Relaxed structures from a DFT study of these cases:
- the reaction C2H3O2* → C2H3O* + O* at a full inhibitor layer of acetic acid (bound by AcOH → C2H3O2* + ½ H2; 5.2 per nm²) on bare cubic TaN(100), distorted
- the reaction C2H3O2* → CH3* + CO2 at a full inhibitor layer of acetic acid (bound by AcOH → C2H3O2* + ½ H2; 5.2 per nm²) on bare cubic TaN(100), distorted

They can include metastable forms and reference structures, such as a clean host or a free molecule. Learned potentials proposed many of the starting structures, and made any amorphous part.

A slab (C16H24N48O16Ta48), relaxed in r2SCAN+rVV10 with the first 32 atoms held:
152
Lattice="12.4087 0 0 0 12.4087 0 0 0 25" pbc="T T F"
N 0 0 6
N 3.102 0 6
N 6.204 0 6
N 9.306 0 6
Ta 1.551 1.551 6
Ta 4.653 1.551 6
Ta 7.755 1.551 6
Ta 10.858 1.551 6
N 0 3.102 6
N 3.102 3.102 6
N 6.204 3.102 6
N 9.306 3.102 6
Ta 1.551 4.653 6
Ta 4.653 4.653 6
Ta 7.755 4.653 6
Ta 10.858 4.653 6
N 0 6.204 6
N 3.102 6.204 6
N 6.204 6.204 6
N 9.306 6.204 6
Ta 1.551 7.755 6
Ta 4.653 7.755 6
Ta 7.755 7.755 6
Ta 10.858 7.755 6
N 0 9.306 6
N 3.102 9.306 6
N 6.204 9.306 6
N 9.306 9.306 6
Ta 1.551 10.858 6
Ta 4.653 10.858 6
Ta 7.755 10.858 6
Ta 10.858 10.858 6
N 4.66 1.369 8.079
N 10.866 1.37 8.078
N 1.547 1.727 8.077
N 7.751 1.725 8.078
Ta 3.272 3.099 8.13
Ta 9.475 3.099 8.129
N 1.547 4.471 8.079
N 7.751 4.473 8.078
N 4.661 4.829 8.077
N 10.865 4.828 8.078
Ta 2.935 6.202 8.131
Ta 9.142 6.202 8.131
N 4.661 7.573 8.078
N 10.866 7.574 8.078
N 1.546 7.931 8.077
N 7.75 7.93 8.077
Ta 3.271 9.304 8.131
Ta 9.474 9.303 8.13
N 1.546 10.675 8.078
N 7.75 10.677 8.078
N 4.662 11.034 8.077
N 10.865 11.032 8.077
Ta 2.935 12.405 8.131
Ta 9.141 12.405 8.13
Ta 6.055 3.099 8.277
Ta 12.26 3.099 8.28
Ta 0.153 6.201 8.279
Ta 6.356 6.201 8.281
Ta 6.054 9.303 8.278
Ta 12.259 9.303 8.281
Ta 0.152 12.405 8.279
Ta 6.356 12.406 8.282
Ta 1.491 1.456 10.295
Ta 7.693 1.457 10.297
Ta 4.719 1.628 10.295
Ta 10.921 1.634 10.296
N 3.063 3.095 10.3
N 9.265 3.097 10.299
Ta 4.716 4.559 10.294
Ta 10.922 4.56 10.296
Ta 1.489 4.732 10.296
Ta 7.696 4.738 10.296
N 3.146 6.196 10.302
N 9.352 6.199 10.301
Ta 1.492 7.662 10.295
Ta 7.694 7.661 10.297
Ta 4.718 7.832 10.295
Ta 10.922 7.838 10.296
N 3.062 9.299 10.301
N 9.265 9.301 10.3
Ta 4.715 10.764 10.295
Ta 10.921 10.765 10.296
Ta 1.489 10.936 10.296
Ta 7.695 10.941 10.296
N 3.146 12.401 10.301
N 9.351 12.403 10.301
N 0.126 3.094 10.512
N 6.331 3.097 10.508
N 6.081 6.196 10.513
N 12.287 6.199 10.51
N 0.126 9.299 10.512
N 6.329 9.301 10.508
N 6.081 12.4 10.513
N 12.286 12.403 10.511
O 1.608 1.12 12.392
O 7.809 1.121 12.394
O 4.604 1.966 12.392
O 10.803 1.969 12.392
O 4.603 4.222 12.391
O 10.804 4.225 12.392
O 1.606 5.068 12.392
O 7.812 5.07 12.394
O 1.608 7.324 12.392
O 7.81 7.326 12.393
O 4.6 8.17 12.391
O 10.806 8.173 12.393
O 4.599 10.427 12.392
O 10.807 10.43 12.393
O 1.607 11.272 12.393
O 7.81 11.273 12.393
C 4.533 3.094 12.964
C 10.73 3.097 12.965
C 1.679 6.196 12.965
C 7.881 6.198 12.967
C 4.526 9.299 12.964
C 10.738 9.302 12.966
C 1.68 12.4 12.965
C 7.879 12.402 12.967
C 4.295 3.095 14.444
C 10.483 3.097 14.443
C 1.923 6.195 14.444
C 8.119 6.199 14.446
C 4.278 9.298 14.442
C 10.505 9.301 14.446
C 1.926 12.4 14.443
C 8.114 12.401 14.447
H 9.196 0.002 14.602
H 3.212 3.104 14.596
H 9.399 3.09 14.589
H 3.006 6.187 14.592
H 9.202 6.205 14.599
H 3.193 9.304 14.587
H 9.423 9.292 14.603
H 3.01 12.389 14.591
H 1.526 0.894 14.9
H 7.693 0.886 14.903
H 4.699 2.193 14.899
H 10.897 2.201 14.901
H 4.714 3.989 14.9
H 10.887 3.997 14.901
H 1.506 5.3 14.901
H 7.712 5.299 14.902
H 1.519 7.097 14.901
H 7.703 7.095 14.901
H 4.681 8.398 14.9
H 10.926 8.407 14.901
H 4.691 10.194 14.901
H 10.911 10.203 14.9
H 1.508 11.507 14.902
H 7.709 11.498 14.9

A slab (C15H24N48O14Ta48), relaxed in r2SCAN+rVV10 with the first 32 atoms held:
149
Lattice="12.4087 0 0 0 12.4087 0 0 0 25" pbc="T T F"
N 0 0 6
N 3.102 0 6
N 6.204 0 6
N 9.306 0 6
Ta 1.551 1.551 6
Ta 4.653 1.551 6
Ta 7.755 1.551 6
Ta 10.858 1.551 6
N 0 3.102 6
N 3.102 3.102 6
N 6.204 3.102 6
N 9.306 3.102 6
Ta 1.551 4.653 6
Ta 4.653 4.653 6
Ta 7.755 4.653 6
Ta 10.858 4.653 6
N 0 6.204 6
N 3.102 6.204 6
N 6.204 6.204 6
N 9.306 6.204 6
Ta 1.551 7.755 6
Ta 4.653 7.755 6
Ta 7.755 7.755 6
Ta 10.858 7.755 6
N 0 9.306 6
N 3.102 9.306 6
N 6.204 9.306 6
N 9.306 9.306 6
Ta 1.551 10.858 6
Ta 4.653 10.858 6
Ta 7.755 10.858 6
Ta 10.858 10.858 6
Ta 9.149 0.017 8.149
N 4.658 1.363 8.082
N 10.877 1.364 8.076
N 1.547 1.726 8.074
N 7.745 1.719 8.068
Ta 3.276 3.095 8.127
Ta 9.465 3.078 8.133
N 1.553 4.467 8.077
N 7.755 4.475 8.074
N 4.663 4.825 8.078
N 10.853 4.821 8.078
Ta 2.935 6.198 8.131
Ta 9.139 6.205 8.13
N 4.655 7.573 8.08
N 10.871 7.569 8.072
N 1.549 7.928 8.079
N 7.756 7.938 8.083
Ta 3.27 9.308 8.127
Ta 9.492 9.294 8.121
N 1.541 10.675 8.079
N 7.765 10.682 8.093
N 4.663 11.035 8.084
N 10.866 11.034 8.089
Ta 2.932 12.403 8.131
Ta 6.346 0.017 8.28
Ta 6.064 3.087 8.277
Ta 12.261 3.101 8.274
Ta 0.153 6.195 8.276
Ta 6.356 6.205 8.279
Ta 6.046 9.291 8.262
Ta 12.261 9.303 8.28
Ta 0.155 12.403 8.286
Ta 7.707 10.92 10.174
Ta 1.5 1.453 10.296
Ta 4.73 1.621 10.304
Ta 10.918 1.637 10.307
N 3.066 3.094 10.288
N 9.265 3.114 10.315
Ta 4.714 4.554 10.292
Ta 10.921 4.562 10.295
Ta 1.485 4.741 10.293
Ta 7.698 4.757 10.293
N 3.145 6.205 10.296
N 9.346 6.212 10.297
Ta 1.485 7.657 10.295
Ta 7.685 7.686 10.295
Ta 4.724 7.85 10.299
Ta 10.917 7.846 10.292
N 3.069 9.311 10.29
N 9.262 9.307 10.305
Ta 4.735 10.791 10.294
Ta 10.919 10.776 10.305
Ta 1.497 10.941 10.299
N 3.163 12.404 10.305
Ta 7.701 1.525 10.421
N 9.313 12.394 10.366
N 0.132 3.092 10.495
N 6.319 3.123 10.511
N 6.078 6.206 10.509
N 12.278 6.203 10.504
N 0.128 9.31 10.509
N 6.335 9.322 10.526
N 12.284 12.407 10.514
N 6.162 12.39 10.572
O 1.61 1.124 12.39
O 4.569 1.972 12.387
O 10.879 1.988 12.393
O 4.591 4.228 12.389
O 10.841 4.241 12.393
O 1.598 5.07 12.387
O 7.818 5.093 12.385
O 1.599 7.325 12.392
O 7.815 7.348 12.394
O 4.589 8.187 12.389
O 10.822 8.17 12.39
O 4.584 10.444 12.393
O 10.805 10.425 12.399
O 1.609 11.277 12.394
C 7.773 1.483 12.629
H 8.615 0.887 12.992
H 7.898 2.509 12.997
C 4.513 3.1 12.964
C 10.837 3.113 12.973
C 1.67 6.196 12.964
C 7.898 6.218 12.963
C 4.491 9.315 12.962
C 10.777 9.295 12.973
C 1.676 12.406 12.968
H 6.85 1.082 13.057
C 1.904 0.001 14.448
C 4.289 3.095 14.444
C 1.915 6.19 14.441
C 8.166 6.21 14.436
C 4.187 9.312 14.428
C 10.731 3.103 14.467
H 3.097 9.327 14.528
C 10.635 9.285 14.464
H 2.986 0.011 14.609
H 3.21 3.033 14.611
H 2.998 6.176 14.589
H 9.251 6.266 14.566
H 9.678 2.955 14.722
H 9.578 9.138 14.699
H 1.481 0.897 14.898
H 4.758 2.222 14.895
H 11.292 2.265 14.877
H 4.659 4.014 14.892
H 11.069 4.048 14.885
H 1.495 5.295 14.897
H 7.813 5.284 14.886
H 1.517 7.092 14.903
H 7.718 7.079 14.914
H 4.563 8.406 14.898
H 11.192 8.451 14.89
H 4.589 10.202 14.907
H 10.956 10.233 14.888
H 1.495 11.51 14.903
